Q: What does HSE06 hybrid DFT give for Mg2CdHgS3Se (space group Pm, No. 6)?
A: The mean distance d_avg of the 4 nearest atoms from the Mg site is 2.489 angstrom.